Computed values

Compound  Space group  System  Method  Remark  Result
substitutional Ru on the Ta site in amorphous Ta39Al14N47  -  mean across local environments, one per site  DFT-r2SCAN  not checked against measurements; a learned potential made the glass; some hops don't start from their lowest state; sites were chosen for an easy hop of the host's atom  solute–vacancy binding energy for an adjacent Ta vacancy (positive = attraction) -0.51 eV; vacancy exchange barrier with a neighboring Ta vacancy 1.04 eV; activation energy of the vacancy hop relative to that of Ta itself (difference in barriers minus vacancy binding) -0.05 eV
bare Ru(0001)  -  reaction HfCp(NMe2)3 → Hf(C5H5)(NMe2)2* + NMe2* (HfCp(NMe2)3 = (cyclopentadienyl)tris(dimethylamido)hafnium) at a full inhibitor layer of acetic acid (bound by AcOH → C2H3O2* + ½ H2; 7.6 per nm²), 1.57 nm² cell, gas at 10 Pa  transition-state theory on rev-vdW-DF2//r²SCAN+rVV10  not checked against measurements; a structure isn't fully relaxed; a surface atom is drawn up, over an unknown barrier; from a constrained structure, not a true saddle; the final products' energy is unknown; with estimated vibrations  log10 of the site-normalized net reaction rate in s⁻¹ at 150 °C, with competing channels neglected -89.4; log10 of the site-normalized net reaction rate in s⁻¹ at 250 °C, with competing channels neglected -73.6; log10 of the site-normalized net reaction rate in s⁻¹ at 350 °C, with competing channels neglected -62.9
β-Si3N4  P63/m  interstitial O, charge 0, atom: N with 1 O at 1.52 Å and 3 Si at 1.78 to 1.87 Å, 1.5 Å from the defect  r²SCAN ΔSCF  such values missed their lab check  nitrogen 1s core-electron binding energy minus its value at the same site in the defect-free lattice 2.33 eV; ΔEB(N 1s) relative to the perfect-crystal N site average 2.43 eV; initial-state contribution to the N 1s core-level shift relative to the same site in the perfect crystal 2.45 eV; core-hole screening component of the nitrogen 1s XPS chemical shift vs. the same crystallographic site in the defect-free crystal -0.12 eV
GaN (gallium(III) nitride)  P63mc  (0001) intrinsic stacking fault with ...ABABCACA... stacking, εxx = εyy = −2% with x and y in the plane, one per 47 Å in a periodic cell  HSE06 on r²SCAN geometries  not checked against measurements  calculated bandgap narrowing 0.046 eV; valence-band offset relative to the perfect crystal (positive when the edge is higher) 0.020 eV; conduction band offset relative to the perfect crystal (positive upward) -0.026 eV; calculated band gap of the perfect crystal 3.307 eV
β-carborundum  -  Cr_{C}, net charge +1 e, 3 unpaired e⁻, Cr relaxed off-site as in an interstitial-vacancy complex  DFT-r2SCAN  -  Cr off-centering distance d_off 1.35 Å
protonolysis reaction Ga(C2H5)3(g) + HI(g) → Ga(C2H5)2I(g) + C2H6(g)  -  -  r²SCAN-D4//ωB97X-D3(BJ)  the same calculation in ωB97M-V missed its lab check on activation energies  Δ‡H at 298 K (singlet PES, referenced to separated reactants) -13.7 kJ/mol
amorphous phase of In-Ga-Zn-O with 4:2:3 cation stoichiometry  -  Zn atom (bonded to 4 O at 1.90 to 2.35 Å), non-defective cell, melt-quench realization 4  DFT-r2SCAN  such values missed their lab check; a learned potential made the glass  QCC C_Q for Zn-67 30.5 MHz; EFG asymmetry parameter η 0.49
the gas-phase dissociative electron attachment e⁻ + HfF3(NH3) → HfF2(NH3) + F⁻  -  -  CCSD(T)//ωB97X-D3(BJ)  not checked against measurements; the spin-orbit correction may lower a closed shell slightly too much  0 K thermochemical threshold energy 3.24 eV
C5H8O2 in water  -  singlet, protonated at C; ligand, in any protonation state: acetylacetonate  B3LYP-D4/C-PCM with no outer waters  -  ZPVE 316.0 kJ/mol
InGaZnO4 (indium gallium zinc oxide)  P2/m  Sn_{In}–Va_{Zn} center, Ga and Zn ordered in rows, charge 0, spin 1/2, on the In site with 6 O at a mean 2.19 Å, about C1 symmetry, nucleus: O with 2 Ga at 1.89 to 1.91 Å and 1 Zn at 2.04 Å, 2.71 Å from the atom with the most spin  r²SCAN on HSE06 geometries  this charge is never the stable one; in a test radical the isotropic part was over 25% off the all-electron value  isotropic ¹⁷O hyperfine constant A_iso -2.14 MHz; A_dip(¹⁷O) (A∥ = A_iso + 2A_dip) -6.73 MHz
wurtzite-type Al0.75Sc0.25N with boron substituted on 8.33% of the cation sites  -  (0001) thin film under -1% biaxial strain, one quasirandom Al32Sc12B4N48 supercell, monodomain state  DFT-r2SCAN  not checked against measurements  piezoelectric stress constant e33 1.88 C m⁻²; piezoelectric stress constant e31 -0.61 C m⁻²; piezoelectric stress constant e15 -0.33 C m⁻²; substrate-clamped piezoelectric coefficient (e31,f) -1.46 C m⁻²
missing oxygen atom in amorphous In-Ga oxide with an In-to-Ga atomic ratio of 3:1  -  180-atom model no. 8  DD-PBE0  a learned potential made the glass; not checked against measurements; corrected for the glass's own relaxation  energy of the conduction band minimum relative to the (+2/0) transition level, between each charge state's most favourable site -0.29 eV
gas-phase reaction AuMe3(thf) → AuMe3 + THF  -  thf: tetrahydrofuran  a collision-limit estimate on ωB97M-V//PBE0-D3(BJ)  not checked against measurements  upper-bound log10 k(p→∞) at 200 °C, with k in s⁻¹ 9.7; upper-bound log10 k(p→∞) at 300 °C, with k in s⁻¹ 11.2; upper-bound log10 k(p→∞) at 400 °C, with k in s⁻¹ 12.3
gas-phase dissociative ionization e⁻ + IrCp(CO)(OH2) → Ir(CO)(OH2) + Cp⁺ + 2 e⁻  -  -  PBE0-D3(BJ)//ωB97X-D3(BJ)  not checked against measurements  0 K thermochemical threshold energy 11.09 eV
hydrogenated amorphous silicon carbide (SiC:H) with 42% H (modelled as Si40C44H60)  -  reaction Si-H + NH3 → Si-NH2 + H2 of one molecule with one Si-H bond, mean over 3 typical bonds  r²SCAN+rVV10  barely checked against measurements; the glass is a bond-switching model; probably about 0.2 eV too low, to judge by coupled cluster on molecules; at some sites a higher saddle may lie on the way  transition-state energy relative to the gas-phase molecule and pristine glass 2.01 eV; ΔE‡ relative to the molecule's lowest minimum beside the bond 2.16 eV
hydroxyl-covered monoclinic HfO2(-111) with OH densities of 2.3 nm⁻² (terminal) and 2.3 nm⁻² (bridging)  -  Al atom (bonded to 3 C, and to O of the surface) of intact adsorbed AlEt3, surface coverage 0.76 nm⁻²  PBEsol ΔSCF on r²SCAN+rVV10 geometries  not checked against measurements; a bond of the surface opens  ΔBE(Al 2p3/2) relative to Al bound to 3 C in TEAl vapor -1.64 eV